{"formula": "O-substituted ZrN(100) (4.8 N per nm² replaced, starting from the bare surface)", "case": "removal of one surface atom as Zr(g), 0.84 nm² surface cell", "xc": "rev-vdW-DF2//r2SCAN+rVV10", "remark": "not checked against measurements; an upper bound", "removal energy (at the easiest site found, with any ligands taken from the surface) [eV]": 7.89}
{"formula": "bromine-modified β-Si3N4(10-10), obtained from the clean surface by replacing 3.0 N/nm² with 3 Br apiece", "case": "removal of one surface atom as SiBr4(g), 1.32 nm² surface cell", "xc": "r2SCAN+rVV10", "remark": "not checked against measurements; a rebuilt layer, which a real surface needn't reach; an upper bound; this coverage is unstable against its neighbours, or a lower structure was missed", "removal energy (at the easiest site found, with any ligands taken from the surface) [eV]": 5.92}
{"formula": "initially bare InP(110), after adsorbing 16.3 O per nm²", "case": "removal of one surface atom as In(g), 1.47 nm² cell", "xc": "rev-vdW-DF2//r2SCAN+rVV10", "remark": "not checked against measurements; a rebuilt layer, which a real surface needn't reach; an upper bound", "removal energy (at the easiest site found, with any ligands taken from the surface) [eV]": 6.73}
{"formula": "initially clean TiO2-terminated tetragonal SrTiO3(001) slab with 5.0 HCl per square nanometre adsorbed", "case": "removal of one surface atom as H2O(g), 1.21 nm² surface cell", "xc": "RPBE//r2SCAN+rVV10", "remark": "not checked against measurements; a rebuilt layer, which a real surface needn't reach; an upper bound", "removal energy (at the easiest site found, with any ligands taken from the surface) [eV]": 0.65}
{"formula": "Br-exchanged Ge(100)-(2×1):H (one H per dimer atom) with 1.6 H per nm² converted to Br", "case": "removal of one surface atom as GeBr2(g), 1.28 nm² surface cell", "xc": "RPBE//r2SCAN+rVV10", "remark": "not checked against measurements; an upper bound", "removal energy (at the easiest site found, with any ligands taken from the surface) [eV]": 3.26}
{"formula": "Br/Al(100) with 9.4 Br atoms nm⁻² adsorbed on the originally clean surface", "case": "removal of one surface atom as AlBr(g), 1.27 nm² surface cell", "xc": "rev-vdW-DF2//r2SCAN+rVV10", "remark": "not checked against measurements; a rebuilt layer, which a real surface needn't reach; an upper bound", "removal energy (at the easiest site found, with any ligands taken from the surface) [eV]": 1.88}
{"formula": "GaN (10-10) slab with every top Ga bonded to one OH and every top N to one H, plus 8.1 adsorbed HF per nm²", "case": "removal of one surface atom as GaF3(g), 0.99 nm² surface cell", "xc": "rev-vdW-DF2//r2SCAN+rVV10", "remark": "not checked against measurements; a rebuilt layer, which a real surface needn't reach; an upper bound", "removal energy (at the easiest site found, with any ligands taken from the surface) [eV]": 3.93}
{"formula": "Br/Cu(111) with 18.2 Br atoms nm⁻² adsorbed on the originally clean surface", "case": "removal of one surface atom as Cu(g), 0.66 nm² surface cell", "xc": "RPBE//r2SCAN+rVV10", "remark": "not checked against measurements; a lower structure may exist; a rebuilt layer, which a real surface needn't reach; an upper bound; r2SCAN+rVV10's magnetism here may be an artefact", "removal energy (at the easiest site found, with any ligands taken from the surface) [eV]": 2.82}
{"formula": "initially bare GaAs(110), after adsorbing 13.3 H per nm²", "case": "removal of one surface atom as GaH2(g), 1.35 nm² cell", "xc": "HSE06//r2SCAN+rVV10", "remark": "not checked against measurements; a rebuilt layer, which a real surface needn't reach; an upper bound", "removal energy (at the easiest site found, with any ligands taken from the surface) [eV]": 3.87}
{"formula": "initially bare diamond(100), with symmetric dimers (2×1), after adsorbing 15.8 HF per nm²", "case": "removal of one surface atom as CF2(g), 1.01 nm² surface cell", "xc": "r2SCAN+rVV10", "remark": "not checked against measurements; an upper bound; r2SCAN+rVV10's magnetism here may be an artefact", "removal energy (at the easiest site found, with any ligands taken from the surface) [eV]": 5.90}
{"formula": "initially bare Si(111), with adatoms and rest atoms (2×2), after adsorbing 7.8 Cl per nm²", "case": "removal of one surface atom as SiCl(g), 1.53 nm² cell", "xc": "HSE06//r2SCAN+rVV10", "remark": "not checked against measurements; a rebuilt layer, which a real surface needn't reach; an upper bound", "removal energy (at the easiest site found, with any ligands taken from the surface) [eV]": 4.07}
{"formula": "H-terminated Si0.5Ge0.5(100)-(2×1) (one H per dimer atom) after adsorption of 6.5 O atoms/nm²", "case": "removal of one surface atom as Ge(g), 1.23 nm² surface cell", "xc": "HSE06//r2SCAN+rVV10", "remark": "not checked against measurements; a rebuilt layer, which a real surface needn't reach; an upper bound; one random arrangement of the alloy", "removal energy (at the easiest site found, with any ligands taken from the surface) [eV]": 5.70}
{"formula": "initially bare Au(100), after adsorbing 8.9 F per nm²", "case": "removal of one surface atom as AuF(g), 1.34 nm² cell", "xc": "rev-vdW-DF2//r2SCAN+rVV10", "remark": "not checked against measurements; a rebuilt layer, which a real surface needn't reach; an upper bound", "removal energy (at the easiest site found, with any ligands taken from the surface) [eV]": 2.78}
{"formula": "H/Co(0001) with 4.8 H atoms nm⁻² adsorbed on the originally clean surface", "case": "removal of one surface atom as Co(g), 0.63 nm² surface cell", "xc": "RPBE//r2SCAN+rVV10", "remark": "not checked against measurements; an upper bound", "removal energy (at the easiest site found, with any ligands taken from the surface) [eV]": 5.61}
{"formula": "clean hexagonal La2O3(0001) after uptake of 7.5 HBr/nm²", "case": "removal of one surface atom as H2O(g), 1.20 nm² surface cell", "xc": "RPBE//r2SCAN+rVV10", "remark": "not checked against measurements; a rebuilt layer, which a real surface needn't reach; an upper bound", "removal energy (at the easiest site found, with any ligands taken from the surface) [eV]": 1.29}
{"formula": "surface formed by adsorbing HBr on bare rutile GeO2(110) at an areal density of 3.7 nm⁻²", "case": "removal of one surface atom as GeBr4(g), 1.07 nm² surface cell", "xc": "RPBE//r2SCAN+rVV10", "remark": "not checked against measurements; an upper bound; sensitive to the slab's thickness", "removal energy (at the easiest site found, with any ligands taken from the surface) [eV]": 0.85}
{"formula": "I/Ir(100) with 6.8 I atoms nm⁻² adsorbed on the originally clean surface", "case": "removal of one surface atom as Ir(g), 1.18 nm² surface cell", "xc": "r2SCAN+rVV10", "remark": "not checked against measurements; an upper bound", "removal energy (at the easiest site found, with any ligands taken from the surface) [eV]": 7.91}
{"formula": "S-covered 4H-SiC(11-20) (bare starting surface, 7.5 S nm⁻²)", "case": "removal of one surface atom as Si(g), 1.07 nm² surface cell", "xc": "rev-vdW-DF2//r2SCAN+rVV10", "remark": "not checked against measurements; an upper bound", "removal energy (at the easiest site found, with any ligands taken from the surface) [eV]": 7.87}
{"formula": "fluorinated MgO(111) with 13.1 bridging fluorine atoms per nm², after uptake of 6.6 HF per nm²", "case": "removal of one surface atom as H2O(g), 0.92 nm² surface cell", "xc": "RPBE//r2SCAN+rVV10", "remark": "not checked against measurements; a rebuilt layer, which a real surface needn't reach; an upper bound", "removal energy (at the easiest site found, with any ligands taken from the surface) [eV]": 0.68}
{"formula": "initially bare NbN(100), after replacing 7.7 N per nm² by O", "case": "removal of one surface atom as NbO2(g), 0.78 nm² cell", "xc": "RPBE//r2SCAN+rVV10", "remark": "not checked against measurements; a rebuilt layer, which a real surface needn't reach; an upper bound", "removal energy (at the easiest site found, with any ligands taken from the surface) [eV]": 5.57}
{"formula": "F/Pd(111) with 5.1 F atoms nm⁻² adsorbed on the originally clean surface", "case": "removal of one surface atom as Pd(g), 0.79 nm² surface cell", "xc": "RPBE//r2SCAN+rVV10", "remark": "not checked against measurements; an upper bound; its electronic state is in doubt; r2SCAN+rVV10's magnetism here may be an artefact", "removal energy (at the easiest site found, with any ligands taken from the surface) [eV]": 3.21}
{"formula": "initially adsorbate-free monoclinic WO3(001) after uptake of 5.5 HF per nm²", "case": "removal of one surface atom as WO2F2(g), 1.08 nm² surface cell", "xc": "HSE06//r2SCAN+rVV10", "remark": "not checked against measurements; an upper bound", "removal energy (at the easiest site found, with any ligands taken from the surface) [eV]": 3.13}
{"formula": "initially bare TiN(100), after adsorbing 8.4 I per nm²", "case": "removal of one surface atom as TiI4(g), 0.71 nm² cell", "xc": "RPBE//r2SCAN+rVV10", "remark": "not checked against measurements; an upper bound", "removal energy (at the easiest site found, with any ligands taken from the surface) [eV]": -0.22}
{"formula": "initially bare cubic TaN(100), after adsorbing 7.8 O per nm²", "case": "removal of one surface atom as Ta(g), 0.77 nm² cell", "xc": "r2SCAN+rVV10", "remark": "not checked against measurements; a rebuilt layer, which a real surface needn't reach; an upper bound; r2SCAN+rVV10's magnetism here may be an artefact; the starting surface has a lower form", "removal energy (at the easiest site found, with any ligands taken from the surface) [eV]": 9.91}